compound & case & method & remark & result \\
\hline
GaF3(01-12) at its sixfold site & reaction Ga(NMe2)3* → Ga vacancy + Ga(NMe2)3(g) at a top Ga atom (originally bonded to 6 F), 2.01 nm² cell & rev-vdW-DF2//r2SCAN+rVV10 & not checked against measurements; a state may be metastable & E_des of the etch product 4.55 eV \\
a-In–Ga–Zn–O with cation ratio In:Ga:Zn = 1:1:2 & O atom (bonded to 1 In, 1 Ga and 2 Zn at 1.86 to 2.39 Å), defect-free, quenched sample 7 & r2SCAN with semicore states & such values missed their lab check; a learned potential made the glass & ¹⁷O C_Q 2.69 MHz \\